DFT results

We ran transition-state theory on r2SCAN+rVV10 (no better than guessing on published processes) on the initial uptake of HfI4 with no inhibitor on bare W(110) versus amorphous Si3N4 with 4.3 NH2 and 4.3 NH per nm² (p_precursor = 10 Pa) (remark: this method missed its lab check on sticking probabilities; first steps on ideal surfaces, not a film's selectivity; one patch of a glass that a learned potential made; the slab has a lower form; this approach missed its lab check on selectivity; uptake on Si3N4 may be too high; uptake on W(110) may be too high) and found that its log10 of the W(110)/Si3N4 uptake rate ratio at 150 °C is 0.0, its log10 of the W(110)/Si3N4 uptake rate ratio at 250 °C is 0.0 and its log10 of the W(110)/Si3N4 uptake rate ratio at 350 °C is 0.0.